Calculated properties

RPBE predicts that TaC (Fm-3m) (in shear on (111) along [11-2], other stresses relaxed) (remark: past the first instability in r2SCAN) has a Cauchy shear stress at 35% shear strain of 49.1 GPa, a Cauchy shear stress at 38.5% shear strain of 51.2 GPa, a Cauchy shear stress at 42% shear strain of 52.7 GPa, a Cauchy shear stress at 45.5% shear strain of 53.2 GPa, a Cauchy shear stress at 49% shear strain of 53.0 GPa and a Cauchy shear stress at 52.5% shear strain of 51.7 GPa.
DFT-PBEsol predicts that cubic BAs (No. 216) ((110)[001] shear loading, all other σij = 0) has a Cauchy shear stress at 21% shear strain of 28.8 GPa, a Cauchy shear stress at 24.5% shear strain of 31.1 GPa and a Cauchy shear stress at 28% shear strain of 30.3 GPa.
DFT-PBEsol gives cubic MgAl₂O₄ (No. 227) (spinel structure, sheared along [1-10] on (111), with the other stress components free to relax) (remark: past the first instability in r2SCAN) a Cauchy shear stress at 28% shear strain of 12.9 GPa, a Cauchy shear stress at 31.5% shear strain of 14.5 GPa, a Cauchy shear stress at 35% shear strain of 16.2 GPa, a Cauchy shear stress at 38.5% shear strain of 17.4 GPa, a Cauchy shear stress at 42% shear strain of 17.7 GPa and a Cauchy shear stress at 43.8% shear strain of 17.5 GPa.
DFT-PBEsol gives hexagonal Co (No. 194) ((0001)[1-100] shear loading, all other σij = 0) a Cauchy shear stress at 14% shear strain of 4.11 GPa.
DFT (r2SCAN) gives cubic ZnTe (No. 216) ((111)[1-10] shear loading, all other σij = 0) a Cauchy shear stress at 42% shear strain of 4.25 GPa and a Cauchy shear stress at 45.5% shear strain of 4.11 GPa.
DFT (r2SCAN) predicts that orthorhombic Ni₂Si (No. 62) (Co₂Si-type phase, lattice parameters b < a < c, shear deformation in the (101)[010] system with relaxation of the other stresses) has a Cauchy shear stress at 19.2% shear strain of 9.39 GPa and a Cauchy shear stress at 21% shear strain of 8.91 GPa.
RPBE gives cubic SiC (No. 216) ((110)[001] shear loading, all other σij = 0) a Cauchy shear stress at 1.4% shear strain of 3.30 GPa, a Cauchy shear stress at 3.5% shear strain of 8.23 GPa, a Cauchy shear stress at 7% shear strain of 16.4 GPa, a Cauchy shear stress at 10.5% shear strain of 24.3 GPa, a Cauchy shear stress at 14% shear strain of 32.0 GPa and a Cauchy shear stress at 17.5% shear strain of 39.0 GPa.
DFT (r2SCAN) gives an ordered alloy with Cd substituting for 1 of 8 Ga atoms in GaAs (No. 216) (Ga₇CdAs₈ (F-43m), uncharged cell, pure shear stress on (111) along [11-2], other stresses zero) a Cauchy shear stress at 21% shear strain of 4.36 GPa, a Cauchy shear stress at 24.5% shear strain of 4.78 GPa, a Cauchy shear stress at 28% shear strain of 5.13 GPa, a Cauchy shear stress at 31.5% shear strain of 5.38 GPa, a Cauchy shear stress at 35% shear strain of 5.52 GPa and a Cauchy shear stress at 38.5% shear strain of 5.52 GPa.
DFT-PBEsol predicts that an ordered alloy with As substituting for 1 of 16 Ge atoms in Ge (No. 227) (Ge₁₅As (F-43m), uncharged cell, pure shear stress on (111) along [11-2], other stresses zero) has a Cauchy shear stress at 1.4% shear strain of 0.34 GPa, a Cauchy shear stress at 3.5% shear strain of 0.79 GPa, a Cauchy shear stress at 7% shear strain of 1.45 GPa, a Cauchy shear stress at 10.5% shear strain of 2.12 GPa, a Cauchy shear stress at 14% shear strain of 2.71 GPa and a Cauchy shear stress at 17.5% shear strain of 3.25 GPa.
RPBE predicts that hexagonal Be (No. 194) ((0001)[1-100] shear loading, all other σij = 0) has a Cauchy shear stress at 1.4% shear strain of 2.25 GPa, a Cauchy shear stress at 3.5% shear strain of 5.56 GPa, a Cauchy shear stress at 7% shear strain of 10.7 GPa, a Cauchy shear stress at 10.5% shear strain of 14.7 GPa, a Cauchy shear stress at 12.2% shear strain of 15.9 GPa and a Cauchy shear stress at 14% shear strain of 16.4 GPa.
DFT-PBEsol predicts that cubic GaSb (No. 216) ((110)[1-10] shear loading, all other σij = 0) has a Cauchy shear stress at 21% shear strain of 3.41 GPa, a Cauchy shear stress at 24.5% shear strain of 3.53 GPa, a Cauchy shear stress at 28% shear strain of 3.49 GPa and a Cauchy shear stress at 31.5% shear strain of 3.34 GPa.